Formula, Space group, Case, Functional, Remark, Result
amorphous Ga-Zn mixed oxide with a molar Ga-to-Zn ratio of 5:1, -, "Ga atom (bonded to 5 O; 3.50 Å from the defect) at an O vacancy (charge +2; the missing O was bonded to 3 Ga; nearest metals Ga at 2.3 Å, Ga at 2.3 Å, Ga at 2.6 Å, Ga at 2.8 Å and Ga at 3.5 Å)", r2SCAN meta-GGA, "not checked against measurements; a learned potential made the glass; without the cell's charged background, about 0.2 eV higher per unit of positive charge; with the core hole its sign may differ", "initial-state Ga 1s core-level binding energy shift relative to the Ga average in the defect-free film 0.19 eV; Ga 1s binding energy shift in the initial-state approximation, relative to the same atom without the defect -0.01 eV"
Si(110)–SiO₂ interface model 2, -, "Si atom (bonded to 3 Si at 2.30 to 2.36 Å; 0.0 Å from the defect's centre; 1.8 Å into the Si from the interface) at a Si dangling bond (backed by three Si, a centre of the Pb family) (charge -1; 1.8 Å into the Si from the interface) in a stack", PBEsol ΔSCF on HSE06 geometries, atoms' shifts narrowly missed their lab check; one small model of the interface; the frozen core made Si's shifts 12% too large in test molecules, "silicon 2p core-electron binding energy relative to its average inside the Si with the defect absent -1.32 eV; initial-state contribution to the Si 2p core-level shift relative to the mean line position inside the defect-free Si -1.32 eV; contribution of final-state effects to ΔE_B(Si 2p), measured from the mean E_B inside the Si without the defect 0.00 eV"
LiF (bulk), Fm-3m, etch reaction LiF(s) + CH4(g) → Li(CH3)(g) + HF(g), RPBE//r2SCAN+rVV10, only r2SCAN+rVV10 has a lab check's verdict, ΔE_rxn per atom removed (overall reaction) 4.91 eV
bare Ta(110), -, "ordered monolayer of the thiol C12H26S (R-SH → RS* + ½ H2, R = dodecyl), 4.35 molecules per nm², 1 per cell", rev-vdW-DF2, this kind of calculation missed its lab check; such tilts were far too large, off-normal tilt of the molecular chains 37 degrees
amorphous SiO2 with 4.1 OH per nm², -, "etch step (*O)3Si(OH) + HF(g) → (*O)2SiF(OH) + *OH (HF breaking the Si-O back bond, with a neighbouring group of the surface as the proton's relay), at a site where one Si atom starts bonded to O at 1.59, O at 1.61, O at 1.64, O at 1.65 Å, 1.45 nm² cell", r2SCAN+rVV10, "one patch of a glass that a learned potential made; one site of one small amorphous model; the surface is metastable, as it has a lower form", "ZPE correction to the activation energy from the adsorbed state 0.01 eV; ZPE correction to the transition-state energy (vs. separated reactants) 0.07 eV; ZPE correction to the adsorption energy before reaction 0.07 eV; zero-point energy correction to the reaction energy, from separated reactants to product 0.06 eV"
elementary step MoOF* → MoF* + O* on C-covered Mo(110) with 8.9 preadsorbed C atoms per nm², -, supercell area of 1.12 nm², harmonic transition-state theory on optB88-vdW//rev-vdW-DF2, "the same calculation in rev-vdW-DF2 missed its lab check on clean surfaces' barriers; the surface itself rearranges; the layer rearranges into a higher form than its reference, and a lower one may exist; an adsorbed state may be short-lived; the layer has a lower arrangement that the search missed; may include a further rebuilding of the surface", "log10(k_1/s⁻¹), forward step, T = 200 °C 11.3; log10(k_1/s⁻¹), forward step, T = 300 °C 11.6; log10(k_1/s⁻¹), forward step, T = 400 °C 11.8"
gas-phase reaction W(NtBu)2Me2 → W(NtBu)2Me + Me, -, -, PBE0-D3(BJ), -, DH_298 (bond dissociation enthalpy) 326.6 kJ mol⁻¹; ΔS_rxn at 298 K and 1 bar 170 J/(mol K)
a-InGaZnO₄, -, "O atom (bonded to 2 In, 1 Ga and 1 Zn; 3.16 Å from the defect) at an O vacancy holding two H (charge 0; as two H on metals; the missing O was bonded to 1 Ga and 3 Zn; nearest metals Zn at 1.7 Å, Zn at 1.9 Å, Zn at 2.5 Å, Ga at 3.1 Å and In at 3.4 Å)", HSE06 on r2SCAN geometries, such values missed their lab check; a learned potential made the glass, ¹⁷O NMR quadrupolar coupling parameter C_Q 2.95 MHz
Cs-Au-Sn compound Cs₄Au₇Sn₂, R3̄m, relaxed using the r2SCAN functional, PBEsol + Boltzmann transport with a constant mean free path, the same calculation in r2SCAN missed its lab check; a component's sign depends on the scattering that is assumed, "ordinary R_H (B ∥ a, B → 0, 295 K) -0.188 ×10⁻¹⁰ m³/C; low-field ordinary Hall coeff. (295 K, B ∥ c, n-type negative) -36.5 ×10⁻¹⁰ m³/C; direction-averaged ordinary low-field Hall coefficient R_H at 295 K (negative for electrons) -12.3 ×10⁻¹⁰ m³/C"
gas-phase reaction Hf(OMe)4(NH2Me) → Hf(OMe)4 + MeNH2, -, -, PBE0-D3(BJ), -, "r(Hf-N), leaving ligand, reactant geometry 2.409 Å; total Wiberg-Mayer bond order to the dissociating ligand 0.30; relaxed force constant of the breaking bond 85 N/m; Bader fragment charge of the leaving ligand before dissociation 0.07 e; unrelaxed electronic dissociation energy 114 kJ mol⁻¹"
amorphous Si₃N₄ surface with 4.3 NH₂ and 4.3 NH groups per nm², -, "F atom (bonded to Si of the surface; accepting an H bond from F) of reacted NF3 (split into N2 (with N from the slab, with no bond to the surface), 2 × F (on Si) and HF (with H from the slab, with no bond to the surface)), surface coverage 0.86 nm⁻²", r2SCAN+rVV10, "one small patch, and a learned potential made the glass; the surface is metastable, as it has a lower form; other products may be lower", "d(F–Si_surf) 1.75 Å; length of the hydrogen bond accepted from fluorine, measured between H and the acceptor 1.48 Å; vertical position with respect to the top non-H surface atom prior to adsorption -1.4 Å"
AlN(0001) with θ(NH₂) = 0.75 and θ(NH₃) = 0.25 per top-layer Al atom, -, "(1-ethyl-1,4-cyclohexadiene)(ethylbenzene)ruthenium adsorbed, surface cell area 1.00 nm²", transition-state theory on ωB97M-V//r2SCAN+rVV10, not checked against measurements; crowded by its periodic images; the polar slab has an unscreened field, "E_a(molecular desorption, 250 °C) in the Arrhenius rate law 0.94 eV; base-10 logarithm of the rate constant for desorption of the intact molecule in s⁻¹ at 150 °C 7.0; base-10 logarithm of the rate constant for desorption of the intact molecule in s⁻¹ at 250 °C 9.2; base-10 logarithm of the rate constant for desorption of the intact molecule in s⁻¹ at 350 °C 10.6; base-10 logarithm of the rate constant for desorption of the intact molecule in s⁻¹ at 450 °C 11.6"
an adatom of Co on free-standing monolayer 2H-WS2, -, -, HSE06 hybrid DFT, not checked against measurements, binding energy of the free neutral atom to the sheet (positive if bound) 0.77 eV
hexagonal gallium(III) nitride, -, "Ir atom occupying a Ga lattice site (IrGa), spin-polarized, total moment 0 μB at charge state +2 and 1 μB at charge state +1", HSE06 hybrid DFT, such energies were too low in their lab check, "vertical emission energy for radiative electron capture at charge state +2 1.21 eV; vertical photoionisation energy for electron release from charge state +1 2.48 eV; photon energy of vertical emission on hole capture at charge +1, if radiative 0.74 eV; optical ionization energy (vertical) for hole detrapping from charge +2 2.01 eV"
amorphous Ga2O3, -, "O atom (neighbours Ga at 1.87 Å (which has 4 O), Ga at 1.89 Å (5 O), Ga at 2.07 Å (6 O), Ga at 2.32 Å (5 O)), defect-free, quenched sample 4", r2SCAN meta-GGA, not checked against measurements; a learned potential made the glass, initial-state O 1s core-level binding energy shift relative to the O average in the defect-free film 0.08 eV
Au (gold), Fm3̄m, "exchange of a solute Hf atom with a neighboring Au vacancy, 2.92 Å hop along (0, 0.5, 0.5) in fractional coordinates", PBEsol + a wind-force scattering model, the same calculation in r2SCAN missed its lab check; may depend on the cell's size, electron-wind coefficient K = Z*_wind ρ for current along the jump (negative for a push along the electron flow) -212 μΩ·cm